An As substitutional on Sn in Sn$_{2}$CuPd$_{9}$ (P4/mmm) (sublattice concentration 1/4) was studied in DFT-HSE06, where its density of states within about 0.4 eV of the Fermi level equals 0.543 states/eV per atom.

TaW2Mo (Pmmm) was studied in DFT-r2SCAN, where its density of states within about 0.4 eV of the Fermi level equals 0.430 states/eV per atom.

Within HISS, Zn$_{5}$Pd (P$\bar{6}$2m) is found to have a density of states within about 0.4 eV of the Fermi level of 0.206 states/eV per atom.

A neutral Rh vacancy defect in InRh$_{4}$TiMg$_{2}$ (P4/mmm) (32-site supercell) was studied in r2SCAN+D3(BJ), where its density of states within about 0.4 eV of the Fermi level equals 0.280 states/eV per atom.

The neutral C interstitial in Mo$_{8}$W (I4/mmm) (27-site supercell) was studied in DFT-r2SCAN, where its density of states within about 0.4 eV of the Fermi level equals 0.622 states/eV per atom.

W$_{3}$NbS$_{3}$Se$_{5}$ (Pm) was studied in HSE12s, where its density of states within about 0.4 eV of the Fermi level equals 0.189 states/eV per atom.

Within SOGGA, Ni$_{4}$Ru$_{5}$CoRh$_{2}$ (Cm) is found to have a density of states within about 0.4 eV of the Fermi level of 1.434 states/eV per atom, a spin polarisation near the Fermi level of -6.60 % and a largest spin moment on one atom of 1.456 μB.

Cr$_{4}$MgS$_{8}$ (R$\bar{3}$m) was studied in DFT (LDA), where its density of states within about 0.4 eV of the Fermi level equals 0.611 states/eV per atom, its spin polarisation near the Fermi level equals 86.39 % and its largest spin moment on one atom equals 2.687 μB.

A neutral Ta vacancy defect (next to 2 C and 1 N) in Ta$_{4}$CN (C2/m) (36-site supercell) was studied in HLE17, where its density of states within about 0.4 eV of the Fermi level equals 0.395 states/eV per atom.

A neutral Co-on-Si antisite in CoRhSr$_{2}$Si$_{2}$ (P$\bar{4}$m2) (24-site supercell) was studied in vdW-DF, where its density of states within about 0.4 eV of the Fermi level equals 0.718 states/eV per atom, its spin polarisation near the Fermi level equals -17.07 % and its largest spin moment on one atom equals 1.680 μB.

Within DFT-HSE06, YNiCu (Pmma) is found to have a density of states within about 0.4 eV of the Fermi level of 0.469 states/eV per atom.

A neutral Cu vacancy defect in CuIrSc$_{2}$ (Fm$\bar{3}$m) (32-site supercell) was studied in HISS, where its density of states within about 0.4 eV of the Fermi level equals 0.452 states/eV per atom.